[transition-state theory on rev-vdW-DF2 on r2SCAN+rVV10 geometries] amorphous Na2Si2O5, one H2O molecule (remark: not checked against measurements; a learned potential made the glass; for the intact gas, which may also react with the glass; uncertain by an order of magnitude or more; a real film may be far more permeable; in some cells one of the path's saddles is unconfirmed, so the barrier may be too low, or a lower path may be missing): log10 of the permeability in mol/(m s Pa) (dilute gas, 200 °C, median over 5 cells) = -20.9, log10 of the permeability in mol/(m s Pa) (dilute gas, 400 °C, median over 5 cells) = -19.5
[r²SCAN] o-HfO2 [Pca2_1, No. 29], nearest-neighbor C_{O}–Mg_{Hf} pair, charge +4, at a 4-fold site of O, C1 symmetry, atom: the defect's C, with 3 O, 1 Mg and 1 Hf as neighbours: single-atom (Einstein) wavenumber (stiffest axis, with all other atoms held) = 1281 cm-1, single-atom (Einstein) wavenumber (middle axis, with all other atoms held) = 1194 cm-1, single-atom (Einstein) wavenumber (softest axis, with all other atoms held) = 774 cm-1
[r2SCAN ΔSCF] a-In–Ga–Zn–O with cation ratio In:Ga:Zn = 1:3:6, Zn atom (neighbours O at 1.98, 1.99, 2.07 and 2.30 Å; H at 1.65 Å; nearest metal Zn at 2.61 Å; 1.65 Å from the defect) at interstitial H (charge -1; as H on metal; nearest metals Zn at 1.7 Å, Zn at 1.7 Å, Ga at 2.9 Å, Zn at 3.1 Å and Ga at 3.4 Å) (remark: not checked against measurements; a learned potential made the glass; usually not the lowest form at this charge; without the cell's charged background, about 0.2 eV higher per unit of positive charge): core-level Zn 2p binding-energy shift (relative to its element's mean in the defect-free film) = -0.17 eV
[r²SCAN] a-In–Ga–Zn–O with cation ratio In:Ga:Zn = 1:4:1, O atom (bonded to 3 Ga and 1 Zn; 3.76 Å from the defect) at interstitial H (charge -1; as H on metal; nearest metals Zn at 1.8 Å, In at 1.9 Å, Ga at 2.9 Å, Zn at 2.9 Å and In at 3.1 Å) (remark: such values missed their lab check; a learned potential made the glass; usually not the lowest form at this charge): quadrupole coupling C_Q of ¹⁷O = 2.40 MHz, field-gradient asymmetry η = 0.84